| Crystal | Case | Method | Remark | Result |
|---|---|---|---|---|
| Si(111) with one H on each top Si atom | etch step (*Si)3SiH + HBr(g) → (*Si)2SiHBr + *SiH (HBr breaking the Si-Si back bond), surface area of 1.15 nm² per cell | transition-state theory on ωB97M-V//r²SCAN+rVV10 with a CCSD(T) cluster correction | r2SCAN+rVV10 missed its lab check on barriers | log10 of the reaction rate per free site (s⁻¹) from the gas at 1 Torr and 25 °C -25.7; log10 of the reaction rate per free site (s⁻¹) from the gas at 1 Torr and 250 °C -13.3; log10 of the reaction rate per free site (s⁻¹) from the gas at 1 Torr and 600 °C -6.6; log10 of the unimolecular rate constant in s⁻¹ at 25 °C, adsorbed state to transition state -18.2 |
| amorphous indium gallium zinc oxide with an atomic ratio of In:Ga:Zn = 2:2:1 | O atom (bonded to 1 In, 1 Ga and 2 Zn; 3.51 Å from the defect) at interstitial H (charge -1; as H on metal; nearest metals Ga at 1.6 Å, Ga at 2.4 Å, Zn at 2.5 Å, Zn at 3.0 Å and In at 3.5 Å) | LAK on r²SCAN geometries | such values missed their lab check; a learned potential made the glass; usually not the lowest form at this charge; includes a lasting rearrangement of the glass | oxygen-17 quadrupolar coupling C_Q 2.22 MHz |
| diamond (carbon) | Cl(C), charge +1, spin 1, about C2v symmetry, nucleus: Cl with 4 C at 1.69 to 2.03 Å, part of the defect, 2.03 Å from the atom with the most spin | DD-PBE0 on HSE06 geometries | - | spin-up minus spin-down electron count in the atom's Voronoi cell 0.290 electrons |
| glassy InGaZnO4 | O atom (bonded to 2 In and 1 Ga; 3.93 Å from the defect) at an O vacancy (charge +2; the missing O was bonded to 1 Ga and 2 Zn; nearest metals Zn at 1.9 Å, Ga at 2.1 Å, Zn at 2.6 Å, Zn at 2.8 Å and Zn at 3.3 Å) | r2SCAN meta-GGA | not checked against measurements; a learned potential made the glass; without the cell's charged background, about 0.2 eV higher per unit of positive charge; with the core hole its sign may differ | initial-state ΔBE(O 1s) vs. the O mean in the defect-free film -0.26 eV; O 1s binding energy shift in the initial-state approximation, relative to the same atom without the defect 0.13 eV |
| anatase TiO2 with 2 Sc for Ti and 2 Cl for O in 8 formula units | lowest arrangement found, stress-free, space group P1 | DFT (PBEsol) | not checked against measurements | lowest optical phonon frequency ω(Γ) for the 24-atom cell with no LO-TO correction 47 1/cm; ω_max(Γ) (optical modes, 24-atom cell, no LO-TO splitting) 840 1/cm |
| amorphous indium gallium zinc oxide with an atomic ratio of In:Ga:Zn = 2:1:1 | O atom (neighbours Zn at 1.91 Å (which has 4 O), Zn at 1.98 Å (4 O), In at 2.20 Å (5 O), In at 2.39 Å (6 O); 2.67 Å from the defect) at an O vacancy (charge +2; the missing O was bonded to 3 In and 1 Zn; nearest metals In at 2.2 Å, In at 2.6 Å, Zn at 2.7 Å, In at 2.7 Å and In at 3.3 Å) | LAK on r²SCAN geometries | such values missed their lab check; a learned potential made the glass; includes a lasting rearrangement of the glass | oxygen-17 quadrupolar coupling C_Q 1.03 MHz; asymmetry ηQ of the quadrupole coupling tensor 0.60 |
| oxidation of the Si–H bond in SiH3-H by HO2⁻ in water | with 3 extra water molecules treated explicitly, 1 mol L⁻¹ etchant, oxidation via a multistep mechanism | ωB97M-V/C-PCM//B3LYP-D4 | this method missed its lab check | free energy of the pre-reaction complex with respect to the isolated reactants at 25 °C 20.7 kJ/mol; first transition-state free energy referenced to the reactants at infinite separation (silicon–oxygen bond formation, 25 °C) 31.5 kJ/mol; ΔG(INT) vs. separated reactants (adduct, 25 °C) 12.4 kJ/mol; Gibbs free energy of TS2 (H–O formation, Si–H and O–O cleavage, H transfer) relative to the separated reactants at 25 °C 75.7 kJ/mol; G_rel of the product complex (25 °C, reference: infinitely separated reactants) -423.5 kJ/mol |
| bare TiN(100) surface | inhibitor layer of aniline (bound by aniline → C6H6N* + ½ H2), A = 1.78 nm² per cell | optB88-vdW//r²SCAN+rVV10 | r2SCAN+rVV10 missed its lab check on layers' densities and losses; its electronic state is in doubt | reaction energy per added molecule from 3.4 to 3.9 per nm² -1.10 eV; reaction energy per added molecule from 3.9 to 4.5 per nm² -1.10 eV; reaction energy per added molecule from 4.5 to 5 per nm² -0.29 eV |